Computed values

compound & symmetry & case & functional & remark & result \\
\hline
C$_{2}$H$_{2}$N$_{8}$O$_{3}$Pb & C2/c & hole carriers & HSE06 + spin-orbit coupling & - & highest power factor over relaxation time (300 K) 11 ×10¹⁰ W/(m K² s); highest power factor over relaxation time (600 K) 11 ×10¹⁰ W/(m K² s); highest power factor over relaxation time (900 K) 9.9 ×10¹⁰ W/(m K² s) \\
CoSc$_{7}$Cl$_{12}$ & R$\bar{3}$ & n-type conduction & r2SCAN + spin-orbit coupling & The undoped crystal's own electrons and holes change the coefficient by 10 μV/K or more up to 10²⁰ per cm³ at 300 K, up to 10²¹ at 600 K and up to 10²¹ at 900 K, and the second set's often at heavier doping and lower temperature too. Those values, of which some even have their sign reversed, hang on the gap, and on giving electrons and holes the same relaxation time. r2SCAN usually makes a gap too narrow. HSE06 gives these bands a gap of 0.65 eV; The electrons are so heavy that they may hop rather than move in bands, which the calculation assumes & highest power factor over relaxation time (300 K) 2.3 ×10¹⁰ W/(m K² s); highest power factor over relaxation time (600 K) 0.18 ×10¹⁰ W/(m K² s) \\